PBEsol ΔSCF on r2SCAN+rVV10 geometries predicts that a surface Y atom (bonded to 5 O, and to O of the adsorbate; 1.2 Å below the adsorbate-free surface's top heavy atom; one of 2 alike) beside intact adsorbed HCOOH on clean bixbyite Y$_2$O$_3$(111) surface (at a coverage of 0.52/nm²) (remark: its lab check passed, but had no case like this; at best metastable, as a reacted form is lower; less sure for a transition metal in a compound) has a core-level Y 3d5/2 binding-energy shift (relative to the substrate's own line) of 0.18 eV.